Li2PdIn (space group F-43m) by HISS => calculated band gap 0.00 eV
AlCo₂Cu₂ (space group I4/mmm) by DFT (PBEsol) => volume 11.1 Å³ per atom